Computed values

compound  symmetry  case  theory  remark  result
free-standing wurtzite (P6_3mc) ZnO(0001) slab with 2 cation layers  -  2×2 lateral supercell (A = 36 Å²), F⁻ anions added on the positive polar face and H⁺ cations on the negative one, 2 per face  r2SCAN+rVV10  not checked against measurements  change from the bulk in the spacing between cation layers 1 and 2 (counted from the polarization's positive face) -0.1 %
antipolar Pbca Hf0.5Zr0.5O2 co-doped with 3.12% Ga on the cation sublattice and 1.56% F on the anion sublattice  -  fully relaxed, single Zr16Hf15GaO63F SQS  r2SCAN+rVV10  not checked against measurements  energy relative to the polar Pca21 phase -12.3 meV per formula unit
glassy InGaZnO4  -  Zn atom (bonded to 5 O; 3.86 Å from the defect) at an O vacancy (charge 0; the missing O was bonded to 1 In and 2 Ga; nearest metals Ga at 1.9 Å, In at 2.2 Å, Ga at 3.0 Å, In at 3.0 Å and Zn at 3.5 Å)  r2SCAN  such values missed their lab check; a learned potential made the glass; includes a lasting rearrangement of the glass  quadrupole coupling C_Q of ⁶⁷Zn 20.7 MHz; field-gradient asymmetry η 0.66
Ce-substituted ZrO2 with the tetragonal P42/nmc structure and an Ce cation fraction of 37.5%  -  fully relaxed, single Zr20Ce12O64 SQS  HSE06  not checked against measurements  shortest edge of the pseudocubic cell 5.199 Å; middle edge of the pseudocubic cell 5.211 Å; longest edge of the pseudocubic cell 5.305 Å
Gd/Ge co-doped ZrO2 (12.5/6.25 cat.%, antipolar o-phase, Pbca) with 3.12% of its O sites vacant for charge balance  -  fully relaxed, single Zr26Gd4Ge2O62 SQS  r2SCAN  not checked against measurements; 4f levels left out  calculated band gap (counting any defect levels) 4.1 eV
SiO2/Si(001) (model 3)  -  Si atom (bonded to 1 O at 1.64 Å and 3 Si at 2.32 to 2.35 Å; 2.9 Å from the defect's centre; 2.4 Å into the Si from the interface) at a regular Si-Si bond with added F (charge +1; 0.6 Å into the Si from the interface) in a stack  r2SCAN ΔSCF on HSE06 geometries  atoms' shifts narrowly missed their lab check; one small model of the interface; the passivant doesn't stay bonded at the defect; the named bond stays whole, and another breaks; the frozen core made Si's shifts 12% too large in test molecules  core-level Si 2p binding-energy shift (relative to the mean line inside the Si without the defect) 0.85 eV
gas-phase dissociative electron attachment e⁻ + Ti(vinyl)Cl3 → TiCl3⁻ + C2H3  -  -  r2SCAN-D4//ωB97X-D3(BJ)  not checked against measurements  thermochemical threshold energy at 0 K 0.78 eV
Rh2Si  Pnma  Rh on Si's site paired with one Si vacancy  PBEsol + transition-state theory with r2SCAN vibrations  the same calculation in r2SCAN missed its lab check on diffusion in compounds; a lower path may exist  log10 of the defect's own diffusion coefficient in cm²/s at 300 °C (along b) -24.8